| Formula | Symmetry | System | measured | Method | Work function [eV] |
|---|---|---|---|---|---|
| NbC | F-43m | (110) surface, 3.4 Å film | NbC (Fm-3m): work function 3.8 eV | PBE | 4.21 |
| C54-TiSi2 | - | (010) face, film 8.1 angstroms in thickness | TiSi2 (Fddd): work function 3.95 eV | PBE | 4.66 |